| formula | system | functional | remark | local band energy relative to E<sub>F</sub> in cation plane 7, with the defect minus without [eV] | local band energy relative to E<sub>F</sub> in cation plane 8, with the defect minus without [eV] |
|---|---|---|---|---|---|
| a shorted capacitor of wurtzite AlN (0001) between Al(111) electrodes | 8 cation planes thick, fcc Al strained to fit the film, abrupt single-domain model, polarized from bottom to top, with one N vacancy in the layer of cation plane 3 from the bottom, one per 58 Å², neutral cell, planes counted from the interface that the polarization points away from | r²SCAN+rVV10 | not checked against measurements; an electrode reconstructed | -0.18 | -0.04 |